Simulation summary

Task: estimate the rev-vdW-DF2 result for the reaction N2O* → NO* + N* on Ir(111) precovered with 7.8 CO per nm² (1.03 nm² cell) (remark: the barrier may be too high, as the path starts above the reactants' lowest state; the layer rearranges into a higher form than its reference, and a lower one may exist).
Answer: TS bond distance of the cleaving N–N bond 2.27 angstrom, rigid-slab imaginary frequency at the first-order saddle point, given as a positive number 107 cm⁻¹, q_Bader(ads) at the TS -0.74 e and E_ZPE(TS) − E_ZPE(IS) -0.04 eV